Computed values

Within DFT-r2SCAN, Ir4Ge5 [P21/m] is found to have a g(E_F) of 0.16 per eV per atom.